Calculated properties

According to DFT (PBEsol), wurtzite indium nitride (P63mc) (+2.4% biaxial strain in the (0001) plane) has a unit-cell parameter a of 3.616 angstrom, a c of 5.590 angstrom, a mass density of 6.759 g/cc, a ⟨dNN⟩ of 2.173 angstrom, a shortest In–X distance (X in the first shell) of 2.173 angstrom and a distance from In to its farthest first-shell neighbor of 2.178 angstrom. Experiment gives unstrained InN (wurtzite, P63mc) a = 3.54, c = 5.74 Å and a density of 6.81 g/cm³ (300 K).